Computed values

non-crystalline InGaZnO4 formed by cooling at 3 kelvin per picosecond, O atom (of a hydroxyl; neighbours In at 2.11 Å (which has 6 O), In at 2.14 Å (6 O); H at 0.980 Å; 0.98 Å from the defect) at interstitial H (charge +1; as a hydroxyl; nearest metals In at 2.6 Å, Zn at 2.6 Å, In at 2.6 Å, Ga at 2.7 Å and Zn at 2.9 Å), spectral broadening 1 eV, measured ZnO peak used as the energy calibration standard by r2SCAN with half a core hole (remark: not checked against measurements; a learned potential made the glass; includes a lasting rearrangement of the glass) -> oxygen K-shell absorption cross-section σ at the spectrum's only peak 1.38 Mb